Compound & Space group & Case & Method & Remark & Result \\
\hline
amorphous In-Ga-Zn oxide (In:Ga:Zn = 1:4:1) & - & Ga atom (bonded to 5 O; 3.65 Å from the defect) at interstitial H (charge -1; as a hydroxyl; nearest metals Ga at 2.4 Å, Ga at 2.5 Å, In at 2.5 Å, Ga at 3.3 Å and Ga at 3.5 Å) & DFT-r2SCAN & such values missed their lab check; a learned potential made the glass; the structure isn't a minimum in HSE06; metals trap two of the electrons, and in HSE06 such forms are almost never as stable as charge +1; includes a lasting rearrangement of the glass & quadrupole coupling C_Q of ⁷¹Ga 14.6 MHz; field-gradient asymmetry η 0.33 \\
zinc-blende GaAs & F-43m & interstitial Cl, charge +1, no free-carrier scattering, 1e20 defects/cm³, 300 K, relaxation-time approximation & r²SCAN + T-matrix and Boltzmann transport & this method missed its lab check on dopants that give free carriers; the defect's scattering is probably a little low; rough, as an atom is too loosely held to be harmonic & phonon frequency (below which 50% of the heat is carried) 1.7 THz; phonon mean free path (below which 50% of the heat is carried) 97 nm \\
HF-treated Si(110) (starting termination of one H per top Si, uptake of 3.2 HF per nm²) & - & recoil ejection of H from the surface, outward normal impulse on the hydrogen atom, bound to 1 surface silicon atom and recessed 0.03 Å from the highest atom, recoil energy 4.369 eV, one trajectory in a 1.25 nm² cell at 0 K & r²SCAN molecular dynamics & - & rise of the H (at 1.92 fs) 0.54 Å; rise of the H (at 4.2 fs) 1.06 Å; rise of the H (at 7.23 fs) 1.55 Å; rise of the H (at 11.25 fs) 2.01 Å; rise of the H (at 18.03 fs) 2.55 Å \\
bixbyite In2O3 & Ia-3 & Ga on In's site next to Zn on In's site, charge 0, spin 1/2, on the In site with 6 O at a mean 2.18 Å and the In site with 6 O at a mean 2.19 Å, about C1 symmetry, nucleus: O with 1 Ga at 1.97 Å and 2 In at 2.20 to 2.23 Å, 2.74 Å from the atom with the most spin & DD-PBE0 on HSE06 geometries & a lower, rearranged state exists & isotropic ¹⁷O hyperfine coupling a -7.68 MHz; axial ¹⁷O hyperfine coupling b (A∥ = a + 2b) -9.52 MHz; quadrupole coupling eQVzz/h of ¹⁷O -2.54 MHz; net spin on the atom (in its Voronoi cell) 0.054 electrons \\
gaseous Mo(iPr)Cl5 & - & name: pentachloro(isopropyl)molybdenum & G0W0@ωB97X-D3(BJ)//ωB97X-D3(BJ) & not checked against measurements & binding energy of occupied level 13 (counted from the highest, with levels of like energy grouped) 15.0 eV; binding energy of occupied level 14 (counted from the highest, with levels of like energy grouped) 15.7 eV; binding energy of occupied level 15 (counted from the highest, with levels of like energy grouped) 16.4 eV; binding energy of occupied level 16 (counted from the highest, with levels of like energy grouped) 17.2 eV; binding energy of occupied level 17 (counted from the highest, with levels of like energy grouped) 20.3 eV; binding energy of occupied level 18 (counted from the highest, with levels of like energy grouped) 23.6 eV \\
a-InGaO (In:Ga = 1:2) & - & O atom (of a hydroxyl; neighbours In at 2.16 Å (which has 6 O), In at 2.20 Å (5 O), Ga at 2.26 Å (6 O); H at 0.989 Å; 0.99 Å from the defect) at interstitial H (charge +1; as a hydroxyl; nearest metals Ga at 2.3 Å, In at 2.5 Å, In at 2.5 Å, Ga at 2.7 Å and Ga at 2.9 Å), spectrum broadened by 1 eV, photon energies calibrated using the experimental ZnO peak & r²SCAN with a full core hole & such values missed their lab check; a learned potential made the glass & onset of the O K-edge absorption (where the cross-section reaches 0.25 Mb) 533.31 eV; centroid of the O K-edge absorption (over 528 to 548 eV) 539.35 eV; peak energy of the O K-edge absorption (1st of 2 peaks) 537.4 eV; peak energy of the O K-edge absorption (2nd of 2 peaks) 540.1 eV \\
bare Ag(111) & - & ordered monolayer of the alcohol C10H5F17O (R-OH → RO* + ½ H2, R = 1H,1H,2H,2H-perfluorodecyl), 3.47 molecules per nm², 1 per cell & optB88-vdW on rev-vdW-DF2 geometries & not checked against measurements; noisy by about 0.05 eV & work function of the uncoated surface 4.82 eV \\
iridium (Ir) & Fm-3m, no. 225 & substitutional Sc on the Ir site at the 1/2⟨110⟩ 60° dislocation, b = 1/2⟨110⟩, line direction ⟨110⟩, slip plane (111), defect spacing of 8.1 Å along the line & DFT-PBEsol & - & distance of its best site from the core's centre 3.6 Å \\
bare a-Al2O3 surface & - & surface O atom (bonded to 2 Al, and to Zn of the adsorbate; 0.3 Å below the adsorbate-free surface's top heavy atom) beside intact adsorbed ZnEt2, coverage 0.90 × 10¹⁴ cm⁻² & HSE06 ΔSCF on r²SCAN+rVV10 geometries & its lab check passed, but had no case like this; one small patch, and a learned potential made the glass; at best metastable, as a reacted form is lower; a bond of the surface opens & core-level O 1s binding energy (from the vacuum level of the adsorbate-free surface, calibrated to one measured line) 536.29 eV; core-level O 1s binding-energy shift (relative to the substrate's own line) -0.54 eV \\
O vacancy in the vicinity of the a-Al2O3/a-ZrO2 interface & - & 5.2 Å into the amorphous Al2O3 from interface 1, total charge +2, reaction: H in the O vacancy + H on a nearby anion → the vacancy + H2 & DFT-r2SCAN & one path at one site in one model; the end was held apart, and is no minimum; the end differs between HSE06 and r2SCAN; only H's modes are counted, with one too many at the saddle; not checked against measurements & zero-point correction to the forward barrier (with hydrogen) -0.109 eV; zero-point correction to the forward barrier (with deuterium) -0.077 eV; zero-point correction to the reverse barrier (with hydrogen) -0.036 eV; zero-point correction to the reverse barrier (with deuterium) -0.026 eV; zero-point correction to the reaction energy (with hydrogen) -0.072 eV; zero-point correction to the reaction energy (with deuterium) -0.051 eV \\
wurtzite BeO & P63mc & B on O's site, charge -3, no free-carrier scattering, averaged over directions & HSE06 (partly with r²SCAN force constants) + T-matrix and Boltzmann transport & the same calculation in r2SCAN missed its lab check on dopants that give free carriers; the defect's scattering is probably a little low & threshold defect concentration (lowering the lattice thermal conductivity at 300 K by 10%) 4.4e+18 cm⁻³; threshold defect concentration (lowering the lattice thermal conductivity at 300 K by 50%) 5.2e+19 cm⁻³ \\
oxidative attack of HO2⁻ on the Si–Si bond of the SiH2(SiH3)–SiH3 cluster model of Si in water & - & 4 additional explicit water molecules, 1 M etchant, stepwise oxidation, alternative to the lowest pathway found & ωB97M-V/C-PCM//B3LYP-D4 & this method missed its lab check & Gibbs energy barrier at 25 °C (largest rise from the reactants or any minimum reached first) 56.7 kJ/mol \\